Within BEEF-vdW, Pb₄SSe₅Sn₄Te₂ [Fmm2] is found to have an alloy formation enthalpy from the Pmm2 parent compounds Pb₂Sn₂S₃Te and Pb₂Sn₂Se₃Te of -1.380 meV per atom.